rutile GeO2 (P42/mnm), Pt on Ge's site, in its lowest form at each charge by HSE06 (remark: the supercell may bias an open shell's anisotropy; it may have changed its form; not checked against measurements) -> (+1/0) charge transition level above the VBM at +2% biaxial strain in the (001) plane 0.518 eV
ordered Hf₀.₅Zr₀.₅O₂ (Pc), Sc_Hf–W_Hf pair, ordered alloy, ground-state structure in each charge state by HSE06 (remark: the supercell may bias an open shell's anisotropy; its two charges lie on unlike sites or axes; it may have changed its form; not checked against measurements) -> (+1/0) charge transition level above the VBM at +2% biaxial strain in the (001) plane 3.376 eV
hexagonal gallium nitride, In_Ga–Vac_N pair, ground-state configuration in each charge state by HSE06 (remark: a charge isn't stable at this strain; not checked against measurements) -> (+1/0) charge transition level above the VBM at +2% biaxial strain in the (001) plane 3.089 eV
α-quartz SiO2 (P3221), C on O's site next to interstitial K, in its lowest form at each charge by HSE06 (remark: the supercell may bias an open shell's anisotropy; depends on the cell's size; it may have changed its form; not checked against measurements) -> (+1/0) charge transition level above the VBM at +2% biaxial strain in the (001) plane 3.595 eV